DFT results

Calculations on BeSr3N2O in P4/mmm, no. 123 with DFT-PBEsol yield a Debye temperature from elastic wave velocities of 371.2 K.
With MACE-MPA-0 (machine-learned potential), we obtain for chromium molybdenum iron silicide (Cr2MoFe6Si3) in Immm, no. 71 a Debye temperature from elastic wave velocities of 504.8 K.
With DFT-PBEsol, we obtain for Tl2ZnSiSe4 in I-42m, no. 121 a Debye temperature from elastic wave velocities of 168.4 K.
With DFT-PBEsol, we obtain for calcium palladium oxide (Ca2PdO4) in Cmmm, no. 65 a Debye temperature from elastic wave velocities of 496.6 K.
Calculations on vanadium germanide (V5Ge) in Cmmm, no. 65 with DFT-HSE06 yield a Debye temperature from elastic wave velocities of 491.8 K.
With DFT (LDA), we obtain for CsNaMg2As2 in P4mm a Debye temperature from elastic wave velocities of 201.4 K.
Calculations on Nb2Hf2CN3 in Cmmm, no. 65 with DFT-PBEsol yield a Debye temperature from elastic wave velocities of 575.7 K.
Calculations on Mg2Na2PSb in P4mm, no. 99 with DFT-PBEsol yield a Debye temperature from elastic wave velocities of 300.2 K.
Calculations on scandium gallium aluminum nitride (ScGaAlN3) in P-3m1, no. 164 with DFT-PBEsol yield a Debye temperature from elastic wave velocities of 854.8 K.
With DFT-PBEsol, we obtain for barium magnesium bismuth oxide (Ba2Mg2Bi2O) in P63/mmc, no. 194 a Debye temperature from elastic wave velocities of 212.6 K.
Calculations on MgCsRbBrCl3 in I4mm, no. 107 with DFT-PBEsol yield a Debye temperature from elastic wave velocities of 174.5 K.
Calculations on sodium platinum selenide (NaPt2Se3) in R-3m, no. 166 with DFT-HSE06 yield a Debye temperature from elastic wave velocities of 159.4 K.
Calculations on Ac4N2O3 in C2/m, no. 12 with DFT-PBEsol yield a Debye temperature from elastic wave velocities of 227.2 K.
Calculations on Y2SiS in R-3m with DFT-PBEsol yield a Debye temperature from elastic wave velocities of 360.4 K.
Calculations on NaSnCl3 (sodium tin trichloride) in R3c, no. 161 with DFT-PBEsol yield a Debye temperature from elastic wave velocities of 132.0 K.
With DFT-r2SCAN, we obtain for zirconium titanium sulfide (ZrTi3S8) in R-3m, no. 166 a Debye temperature from elastic wave velocities of 381.0 K.